| Compound | Space group | Theory | Remark | Alloy formation enthalpy from the P4/mmm parent compounds Nb3Mn2Pd and Nb3Mn2Ag [meV/atom] |
|---|---|---|---|---|
| PdAgMn4Nb6 | I4/mmm | rSCAN | doubtful: it includes the strain energy of another functional's geometry | 3.304 |